Within GGA-PBE, SiO2 (Pna2_1) is found to have an a-axis length of 5.137 Å, a b of 7.130 Å and a c-axis length of 5.097 Å.
NaLiZrMoO6 (R3) was studied in revTPSS (remark: doubtful), where its hole conductivity effective mass (directional harmonic mean) equals 3.147 m_0.
In the lab, Si0.5Ge0.5 (alloy, amorphous) shows an optical gap of 1.45 eV (film, hydrogenated a-Si,Ge:H, about 50 at.% Ge, glow discharge, Tauc plot). As on the Ge site (next to 4 Ge) in SiGe (R-3m) (1/16 substitution) was studied in MS2, where its computed largest energy gap near the Fermi level equals 0.379 eV and its computed HOMO-LUMO gap equals 0.000 eV.
Within r²SCAN, the neutral Hf self-interstitial in Hf (Fm-3m) (pure-element reservoirs, 27-atom supercell) (remark: doubtful: it includes the strain energy of another functional's geometry) is found to have an E_f of 4.31 eV.
MgNiO2 (P4/mmm) was studied in PET-OMat-S (machine-learned potential), where its V/N equals 9.5 Å^3/atom.
Within r²SCAN, K4Na4O2ICl3 (Amm2) is found to have a V/N of 27.4 Å^3/atom.
An atomically thin sheet of PbSnO2 (P4/nmm) (N = 3 layers) was studied in PBE+D3(BJ), where its average nearest-neighbor distance equals 2.277 Å and its mean interlayer spacing ⟨d⟩ equals 4.947 Å.
An atomically thin sheet of vulcanite CuTe (N = 2 layers) was studied in LDA, where its vacuum work function equals 4.69 eV.
Within PBE+D3(BJ), Bi2SbAsSeTe5 (Pm) is found to have a mean interlayer spacing ⟨d⟩ of 9.855 Å.
Within PET-OMat-S (machine-learned potential), the (100) surface of SrCa5 (C2/m) (9.7 Å film) is found to have a surface energy σ of 0.34 J m⁻².
Within r²SCAN, the (110) surface of HfTiN2 (P4/mmm) (thickness t = 6.6 Å) is found to have a vacuum work function of 2.32 eV.
SnGeS4 (I4_1/a) was studied in PBE+D3(BJ), where its bulk modulus B equals 29 GPa.
Within GGA-PBE, Mn on the Co site in Ta4Co2N (Fd-3m) (1/8 substitution) is found to have a DOS near E_F (about ±0.4 eV) of 0.949 states/eV per atom, a DOS spin polarization near E_F of -7.90 %, a cell spin magnetic moment of 6.255 μB and a max. atomic spin moment m_s of 0.777 μB.
Mn3ZnS4 (Pm-3m) was studied in PET-OMat-S (machine-learned potential), where its isotropic shear modulus μ (Hill approximation) equals 41.48 GPa, its aggregate Young's modulus Y (VRH) equals 95.29 GPa, its max. Γ phonon freq. (computed cell) equals 271.6 cm^-1, its ΔE_mix vs. Fm-3m MnS and Fm-3m ZnS equals 6.507 meV per atom, its Poisson's ratio (Hill) equals 0.149 and its polycrystalline P-wave velocity equals 4.771 km s⁻¹.
Within GGA-PBEsol, Hg substituting for Al (site 1 of 2) in InGa3Al2N6 (P3m1) (1 in 6) is found to have an a-axis length of 3.237 Å, a c-axis length of 15.84 Å, a mean dopant-site bond length (CN = 4) of 2.262 Å and a change in average atomic volume of 2.341 %.
Within GGA-PBE, PbAl2SnO6 (R3) is found to have an E_form of -2.06 eV per atom.